DFT results

## V₂InC in P6₃/mmc, No. 194
DFT (r2SCAN) results
volume: 13.2 Å³ per atom